Calculated properties

MACE-MPA-0+D3(BJ) (machine-learned potential) predicts that orthorhombic Zr2SrBaO6 (Cmcm) has a formation enthalpy of -3.47 eV/atom.